Crystal & Case & Functional & Remark & Result \\
\hline
amorphous In-Ga oxide (In:Ga = 2:1) & O atom (bonded to 2 In and 1 Ga at 1.85 to 2.12 Å), defect-free, quenched sample 4 & r2SCAN with semicore states & such values missed their lab check; a learned potential made the glass & quadrupole coupling C_Q of ¹⁷O 5.59 MHz \\
a-In–Ga–Zn–O with cation ratio In:Ga:Zn = 2:1:2 & O atom (bonded to 1 In and 2 Ga; 4.00 Å from the defect) at interstitial H (charge -1; as H on metal; nearest metals Zn at 1.6 Å, Ga at 2.9 Å, In at 3.0 Å, Zn at 3.0 Å and In at 3.5 Å) & HSE06 on r2SCAN geometries & such values missed their lab check; a learned potential made the glass; usually not the lowest form at this charge & quadrupole coupling C_Q of ¹⁷O 5.20 MHz \\
a-Ga-Zn-O (cation ratio Ga:Zn = 2:1) & O atom (bonded to 2 Ga and 2 Zn; 3.14 Å from the defect) at interstitial H (charge -1; as H on metal; nearest metals Zn at 1.6 Å, Zn at 1.7 Å, Zn at 2.8 Å, Ga at 3.0 Å and Zn at 3.1 Å) & r2SCAN meta-GGA & such values missed their lab check; a learned potential made the glass; usually not the lowest form at this charge & quadrupole coupling C_Q of ¹⁷O 2.64 MHz; field-gradient asymmetry η 0.81 \\
a-In–Ga–Zn–O with cation ratio In:Ga:Zn = 1:3:6 & O atom (bonded to 2 Ga and 2 Zn; 3.11 Å from the defect) at an O vacancy (charge 0; the missing O was bonded to 4 Zn; nearest metals Zn at 1.6 Å, Zn at 1.8 Å, Zn at 1.9 Å, Zn at 2.6 Å and Ga at 3.5 Å) & HSE06 on r2SCAN geometries & such values missed their lab check; a learned potential made the glass & quadrupole coupling C_Q of ¹⁷O 3.64 MHz \\
a-In-Ga-O (cation ratio In:Ga = 1:5) & O atom (bonded to 3 Ga; 2.72 Å from the defect) at an O vacancy holding one H (charge +1; as H on metal; the missing O was bonded to 3 Ga; nearest metals Ga at 1.8 Å, Ga at 1.9 Å, Ga at 2.2 Å, Ga at 3.6 Å and Ga at 3.8 Å) & r2SCAN meta-GGA & such values missed their lab check; a learned potential made the glass & quadrupole coupling C_Q of ¹⁷O 4.71 MHz; field-gradient asymmetry η 0.87 \\
amorphous In-Ga-Zn oxide (In:Ga:Zn = 3:1:1) & O atom (bonded to 1 In, 2 Ga and 1 Zn; 2.80 Å from the defect) at an O vacancy (charge 0; the missing O was bonded to 2 In, 1 Ga and 1 Zn; nearest metals Ga at 1.4 Å, In at 2.0 Å, In at 2.2 Å, Zn at 2.6 Å and Ga at 3.2 Å) & r2SCAN meta-GGA & such values missed their lab check; a learned potential made the glass; it may ionize in a larger cell & quadrupole coupling C_Q of ¹⁷O -3.97 MHz; field-gradient asymmetry η 0.80 \\
amorphous In-Ga oxide (In:Ga = 1:2) & O atom (bonded to 2 In and 1 Ga; 3.86 Å from the defect) at interstitial H (charge +1; as a hydroxyl; nearest metals Ga at 2.4 Å, Ga at 2.5 Å, In at 2.6 Å, Ga at 2.9 Å and In at 3.3 Å) & HSE06 on r2SCAN geometries & such values missed their lab check; a learned potential made the glass; includes a lasting rearrangement of the glass & quadrupole coupling C_Q of ¹⁷O -4.99 MHz \\
a-In–Ga–Zn–O with cation ratio In:Ga:Zn = 3:1:2 & O atom (bonded to 1 In and 3 Zn; 3.94 Å from the defect) at an O vacancy (charge +2; the missing O was bonded to 2 In, 1 Ga and 1 Zn; nearest metals In at 2.0 Å, Ga at 2.1 Å, In at 2.6 Å, Zn at 2.8 Å and Zn at 3.2 Å) & r2SCAN meta-GGA & such values missed their lab check; a learned potential made the glass; includes a lasting rearrangement of the glass; the sign means little, as η is near 1 & quadrupole coupling C_Q of ¹⁷O 2.75 MHz; field-gradient asymmetry η 0.94 \\